formula  system  method  remark  result
gaseous FeS2  name: iron disulfide  binary-encounter-Bethe (BEB) theory on G0W0 levels//ωB97X-D3(BJ)  not checked against measurements; a ground state's spin is unsure; spin-contaminated  total electron-impact ionization cross section at 10 eV 0.0490 Å²; total electron-impact ionization cross section at 12 eV 0.931 Å²; total electron-impact ionization cross section at 15 eV 2.89 Å²; total electron-impact ionization cross section at 20 eV 5.53 Å²; total electron-impact ionization cross section at 30 eV 8.85 Å²; total electron-impact ionization cross section at 50 eV 11.1 Å²
4H-SiC  beryllium-aluminum pair (Be_{Si}–Al_{Si}), 4H polytype, charge -1, spin 1, on the hexagonal site of Si and the hexagonal site of Si, about C1 symmetry, nucleus: Be with 3 C at 1.78 to 1.90 Å, part of the defect, 2.19 Å from the atom with the most spin  DD-PBE0 on HSE06 geometries  the ground state is unsure  isotropic ⁹Be hyperfine coupling a 2.97 MHz; axial ⁹Be hyperfine coupling b (A∥ = a + 2b) 0.68 MHz; net spin on the atom (in its Voronoi cell) 0.109 electrons